Calculated properties

formula & symmetry & case & theory & remark & result \\
\hline
7.2 O per nm² adsorbed on fully H-capped Ge(111) (one H on every topmost Ge) & - & reaction 1/2 O2(g) → O(surface), surface unit cell of 1.25 nm² & r2SCAN+rVV10 & this method missed its lab check on metals & avg. reaction energy, zero to current coverage -2.58 eV; mean energy of reaction for raising the coverage from 2.4 per nm² to this value -2.59 eV \\
a free-standing (100) film of 6 cation layers cut from antipolar orthorhombic (Pbca) HfO2 & - & indexed on a 10.0 × 5.2 × 5.0 Å cell, with 2 × (O replaced by 2 F) on each face per 26 Å² cell & PBEsol on r2SCAN+rVV10 geometries & not checked against measurements; the bare film is only metastable & energy of the exchange reaction between the bare film and HF, evolving H₂O, per O replaced by 2 F (negative if exothermic) -2.325 eV \\
surface reaction SiH₃N(CH₃)₂(ad) → N(CH₃)₂(ad) + SiH₃(ad) on Si-terminated NbSi₂(101̄2) after deposition of 13.7 Si atoms/nm² & - & 1.53 nm² surface supercell & r2SCAN+rVV10//rev-vdW-DF2 & the same calculation in rev-vdW-DF2 missed its lab check on clean surfaces' barriers; the surface itself rearranges; the layer has a lower arrangement that the search missed & E_TS − E_IS, with the adsorbed reactant as initial state 0.55 eV \\
gaseous SiHF2Br & - & name: bromodifluorosilane & binary-encounter-Bethe (BEB) theory on G0W0 levels//ωB97X-D3(BJ) & this method missed its lab check & maximum of the total ionization cross section σ_ion(E) for electron collisions 8.73 Å² \\
4H-SiC & P6₃mc & Ca dopant on a C site, 4H, Ca on the C(h) site, relaxed off-center, q = +3, 1 unpaired electron, 1×10²⁰ cm⁻³, no free-carrier scattering & HSE06 (partly with r2SCAN force constants) + T-matrix and Boltzmann transport & the same calculation in r2SCAN missed its lab check on dopants that give free carriers; the defect's scattering is probably a little low; leaves out scattering by the defect's spin or reorientation; rough, as its electronic state depends on the k-points & average rate of phonon scattering by defects at 2 THz from bond-stiffness changes alone 2.8 ns⁻¹; average rate of phonon scattering by defects at 3 THz from bond-stiffness changes alone 230 ns⁻¹; average rate of phonon scattering by defects at 4 THz from bond-stiffness changes alone 58 ns⁻¹; average rate of phonon scattering by defects at 6 THz from bond-stiffness changes alone 140 ns⁻¹; average rate of phonon scattering by defects at 8 THz from bond-stiffness changes alone 210 ns⁻¹; average rate of phonon scattering by defects at 12 THz from bond-stiffness changes alone 190 ns⁻¹ \\
amorphous Ga-Zn oxide (Ga:Zn = 1:1) & - & Zn atom (with a share of the trapped electrons; neighbours O at 1.91 and 1.97 Å; nearest metal Ga at 2.41 Å; 2.61 Å from the defect) at interstitial H (charge -1; as a hydroxyl; nearest metals Zn at 2.4 Å, Ga at 2.5 Å, Ga at 2.6 Å, Zn at 2.6 Å and Ga at 2.9 Å) & r²SCAN & not checked against measurements; a learned potential made the glass; metals trap two of the electrons; without the cell's charged background, about 0.2 eV higher per unit of positive charge; with the core hole its sign may differ & initial-state Zn 1s binding energy relative to the average for zinc in the defect-free film 0.73 eV; change in the atom's initial-state Zn 1s binding energy on introducing the defect 1.05 eV \\
c-BN & - & complex formed by a Si dopant on a B site and a vacant N site, charge state 0, S = 1, approximately C_3v symmetry & PBEsol on HSE06 geometries & - & combined contribution of all boron atoms to the net spin magnetisation 1.19 electrons; combined contribution of all nitrogen atoms to the net spin magnetisation 0.45 electrons; combined contribution of all silicon atoms to the net spin magnetisation 0.36 electrons \\
low-cristobalite SiO₂(101) (single-silanol coverage: 4.9 nm⁻²) & - & band of the Si-O stretch of OH bonded to Hf and Si (one mode per cell) at the reacting site after the step Hf-O-H* + Hf(NMe2)4 → Hf-O-Hf(NMe2)3* + HNMe2 (earlier: HfCl4 binds at O-H and loses Cl as HCl, then H2O replaces the grafted group's Cl with OH, releasing HCl (three times)), 1.6 nm² supercell & rev-vdW-DF2 & the product may have lower forms & average interatomic distance in the bonds that stretch 1.680 angstrom \\
zircon-type ZrSiO₄ & - & complex formed by a P dopant on a Si site and an Y dopant on a Zr site, lowest-energy structure taken separately for each charge & HSE & not checked against measurements & relaxation volume in charge state +1 with the Fermi level at the valence band maximum 7.7 Å3; trace of the relaxation volume tensor for q = +1, E_F at the CBM 12.1 Å3 \\
aqueous-phase silicon–nitrogen bond hydrolysis assisted by NH₃ in silicon nitride modeled as the Si(NH₂)(OH)₂-NHSiH₃ cluster & - & associative pathway, 3 additional explicit waters, etchant concentration 1 mol/L & ωB97M-V/SMD//B3LYP-D4 & this method missed its lab check & ΔG of the reactant complex vs. separated reactants (25 °C) 27.5 kJ/mol; relative Gibbs energy of TS1 (Si-O bond forming and H transfer, 25 °C, separated reactants taken as zero) 49.5 kJ/mol; ΔG of the first intermediate (adduct) vs. separated reactants at 25 °C 26.2 kJ/mol; Gibbs energy ΔG of the 2nd intermediate (addition complex) relative to the infinitely separated reactants at 25 °C -1.3 kJ/mol; G(TS3, H transfer) − G(isolated reactants) at 25 °C 42.5 kJ/mol; Int3 adduct free energy vs. free reactants (25 °C) 34.8 kJ/mol \\
zincblende SiGe & F4̄3m & vanadium interstitial, an ordered alloy, charge +1, spin 2, about Td symmetry, nucleus: Si with 4 Ge at 2.38 to 2.46 Å and 1 V at 2.51 Å, 2.51 Å from the atom with the most spin, mean of 4 alike & PBEsol on HSE06 geometries & the ground state is unsure; not a gapped ground state in this method & Voronoi spin population of the atom 0.099 electrons \\
pristine β-Si₃N₄(101̄0) & - & surface Si atom (bonded to 3 N, and to C of the adsorbate; 0.4 Å above the adsorbate-free surface's top heavy atom) beside intact adsorbed acetic acid, coverage = 0.76/nm2 & PBEsol ΔSCF on r2SCAN+rVV10 geometries & its lab check passed, but had no case like this; at best metastable, as a reacted form is lower; a bond of the surface opens & Si 2p3/2 BE (vs. E_vac of the adsorbate-free surface, one-point calibration to experiment) 106.96 eV; E_B(Si 2p3/2) − E_B(substrate Si 2p3/2) -0.31 eV \\
substitutional P at the Si site near the interface between SiO₂ and the polar faces of 4H-SiC & - & 2.3 Å into the amorphous SiO2 from interface 2, the C face, (000-1), of 4H-SiC against SiO2, at a site bonded to 1 C + 3 O & HSE & one site in one model & net spin magnetic moment in charge state 0 1 Bohr magnetons; shortest bond length of the P atom, to O, charge state 0 1.611 angstrom; partial charge of the phosphorus atom from intrinsic atomic orbitals, charge state 0 1.32 e; Hirshfeld spin population of the most spin-polarized atom, C, charge state 0 0.59 Bohr magnetons \\
non-polar orthorhombic (Pbcn) HfO2 with La on 3.12% of the cation sites and P on 3.12% of the cation sites & - & stress-free, one quasi-random Hf30LaPO64 cell & r2SCAN+rVV10 & not checked against measurements & computed bandgap energy (counting any defect levels) 5.00 eV \\
the aqueous cleavage of the Ge-Ge bond of Ge(GeH3)(OH)2-GeH3 (a cluster model of germanium) by OH⁻ & - & 2 further explicit waters, etchant at 1 mol/L, associative path & r2SCAN-D4/SMD//B3LYP-D4 & this method missed its lab check; ωB97M-V's barriers for Ge and SiGe are far above those from measured etch rates & Gibbs energy of activation at 25 °C taken as the largest increase from the reactants or any preceding minimum 51.8 kJ/mol; log10 of the Eyring rate constant per bond (s⁻¹) at 25 °C and 1 M etchant 3.7 \\
gaseous As(vinyl) & - & name: vinylarsenic & binary-encounter-Bethe (BEB) theory on G0W0 levels//ωB97X-D3(BJ) & not checked against measurements & electron-impact ionisation rate coefficient for Maxwellian electrons at kT = 2 eV 5.4e-16 m³/s; electron-impact ionisation rate coefficient for Maxwellian electrons at kT = 3 eV 3.5e-15 m³/s; electron-impact ionisation rate coefficient for Maxwellian electrons at kT = 5 eV 1.8e-14 m³/s; electron-impact ionisation rate coefficient for Maxwellian electrons at kT = 10 eV 8e-14 m³/s \\
the reaction Ru(EtCp)(dmpd)* → Ru(EtCp)* + dmpd* on Ru(10-15) precovered with 5.9 O per nm² & - & 1.69 nm² cell, dmpd: 2,4-dimethylpentadienyl & optB88-vdW//rev-vdW-DF2 & the same calculation in rev-vdW-DF2 missed its lab check on clean surfaces' barriers; the layer rearranges into a higher form than its reference, and a lower one may exist; the barrier may be far too high, as the path may not begin at the reactant's lowest pose; the search may have missed a lower arrangement of the layer & E_TS − E_IS, with the adsorbed reactant as initial state 0.69 eV \\
amorphous indium-gallium oxide (1:2 In:Ga) & - & Ga atom (bonded to 5 O; 3.58 Å from the defect) at interstitial H (charge -1; as H on metal; nearest metals Ga at 1.7 Å, Ga at 1.9 Å, In at 3.3 Å, Ga at 3.4 Å and Ga at 3.4 Å) & HSE06 on r2SCAN geometries & such values missed their lab check; a learned potential made the glass; usually not the lowest form at this charge & nuclear quadrupole coupling constant C_Q of ⁷¹Ga 20.3 MHz \\
rutile TiO₂ supercell (8 formula units) containing 1 oxygen vacancy and 1 Mg substituting for Ti & - & lowest-energy configuration found, (110) film coherently strained to RuO₂, space group P1 & GGA-PBEsol & not checked against measurements; for one orientation of the dopants; the film keeps a shear from its dopants' order & in-plane film strain due to the basal lattice mismatch (positive if tensile) -3.11 %; strain applied to the film plane via the c lattice parameter (tension positive) 4.05 % \\
amorphous mixed oxide of indium, gallium and zinc in the atomic proportions 4:1:1 & - & Ga atom (bonded to 4 O; 3.67 Å from the defect) at interstitial H (charge -1; as a hydroxyl; nearest metals In at 2.5 Å, In at 2.5 Å, Zn at 2.5 Å, In at 2.8 Å and In at 3.0 Å) & r²SCAN & not checked against measurements; a learned potential made the glass; metals trap two of the electrons, and in HSE06 such forms are almost never as stable as charge +1; includes a lasting rearrangement of the glass; without the cell's charged background, about 0.2 eV higher per unit of positive charge; with the core hole its sign may differ & initial-state Ga 1s binding energy relative to the average for gallium in the defect-free film 0.23 eV; change in the atom's initial-state Ga 1s binding energy on introducing the defect 0.09 eV \\
gas-phase formation of HfH₂Cl₂ and BH₂Cl from HfHCl₃ and BH₃ via ligand exchange & - & - & CCSD(T)//ωB97X-D3(BJ) & not checked against measurements & ΔH of reaction at 298 K 116.3 kJ/mol \\
a free-standing (-111) film of 6 cation layers cut from monoclinic (P21/c) Hf0.5Zr0.5O2 & - & Hf and Zr in alternate planes, bare, doped with 1 Y for Hf and 1 interstitial H per 44 Å² cell, dopants in the second cation layer & r2SCAN on r2SCAN+rVV10 geometries & the same calculation in r2SCAN+rVV10 missed its lab check & dopant segregation energy E_seg referenced to the film's middle layers (negative when segregation is favoured) 0.019 eV per Y \\
titanium nitride TiN & Fm3̄m & P trapped at a vacancy of N & r²SCAN & not checked against measurements; the small cell strains the interstitial, raising its energy & log₁₀ c_v for 50% P trapping at 100 °C (c_v in vacancies per host atom) -93.4; log₁₀ c_v for 50% P trapping at 400 °C (c_v in vacancies per host atom) -51.4; log₁₀ c_v for 50% P trapping at 800 °C (c_v in vacancies per host atom) -31.9 \\
Ni3Si & Pm-3m & interstitial Br, Br takes a site of Si and pushes that atom out, under 1 bar of Br2, if no compound forms & PBEsol on rescaled r2SCAN geometries & not checked against measurements; the small cell strains the interstitial, raising its energy & log₁₀ solubility of Br (Br/host atomic ratio) at 100 °C -103.5; log₁₀ solubility of Br (Br/host atomic ratio) at 400 °C -59.0; log₁₀ solubility of Br (Br/host atomic ratio) at 800 °C -38.3 \\